Calculated properties

* Hf5N5O2 [C2/m]: GGA-PBEsol D(E) averaged from about 0.4 eV below to about 0.4 eV above E_F 0.123 states/eV per atom
* Li2Pd3SC8 [#166], on the lattice of Li2Pd3SO8: r2SCAN meta-GGA D(E) averaged from about 0.4 eV below to about 0.4 eV above E_F 0.595 states/eV per atom
* SnZr2MoS8 [P3m1]: PBE+SOC D(E) averaged from about 0.4 eV below to about 0.4 eV above E_F 0.253 states/eV per atom
* TiMoSe2Te2 [#6], at 1 GPa: r²SCAN+rVV10 D(E) averaged from about 0.4 eV below to about 0.4 eV above E_F 0.582 states/eV per atom
* Hf3MoN4 [#31], +2.4% uniaxial strain along [001], other dimensions held: DFT-LDA D(E) averaged from about 0.4 eV below to about 0.4 eV above E_F 0.397 states/eV per atom, E_strain 10.20 meV per atom, uniaxial tensile stress (negative in compression) 12.11 GPa
* TaW3S6Te2 [#156], -0.75% uniaxial strain along [1-100]: PBE+D3(BJ) D(E) averaged from about 0.4 eV below to about 0.4 eV above E_F 0.233 states/eV per atom, E_strain 0.308 meV per atom, uniaxial tensile stress (negative in compression) -0.952 GPa
* Ti2TaCo3 [#8], -2.4% uniaxial strain along [001]: GGA-PBEsol D(E) averaged from about 0.4 eV below to about 0.4 eV above E_F 0.993 states/eV per atom, E_strain 2.374 meV per atom, uniaxial tensile stress (negative in compression) -2.300 GPa
* WRu3O8 [P2/m], +3% biaxial strain in the (001) plane: GGA-PBEsol (remark: doubtful: the average over energy may be far from the value at the Fermi level itself, and can even change the other way) D(E) averaged from about 0.4 eV below to about 0.4 eV above E_F 0.615 states/eV per atom
* Ba [#229]: AM05 D(E) averaged from about 0.4 eV below to about 0.4 eV above E_F 1.427 states/eV per atom
* Zr2CN [P-1]: LDA (VWN) D(E) averaged from about 0.4 eV below to about 0.4 eV above E_F 0.266 states/eV per atom
* TiNb3O8 [#71]: SCAN D(E) averaged from about 0.4 eV below to about 0.4 eV above E_F 0.348 states/eV per atom
* HfTi3Si4 [Pm], +0.75% shear strain between [100] and [010]: GGA-PBE D(E) averaged from about 0.4 eV below to about 0.4 eV above E_F 0.391 states/eV per atom
* Fe2PtNi9 [#123]: GGA-PBEsol D(E) averaged from about 0.4 eV below to about 0.4 eV above E_F 1.034 states/eV per atom, spin polarization near the Fermi level -53.19 %, max. atomic spin moment m_s 2.829 μ_B
* AlB2N3 [#187]: PBE+D3(BJ) D(E) averaged from about 0.4 eV below to about 0.4 eV above E_F 0.096 states/eV per atom
* HfNbV2O8 [#12], no spin: MS2 (remark: doubtful) D(E) averaged from about 0.4 eV below to about 0.4 eV above E_F 0.806 states/eV per atom
* MnFe2Pd4Pt5 [Pmm2], +1% uniaxial strain along [010]: GGA-PBE D(E) averaged from about 0.4 eV below to about 0.4 eV above E_F 0.859 states/eV per atom, spin polarization near the Fermi level -21.94 %, max. atomic spin moment m_s 3.905 μ_B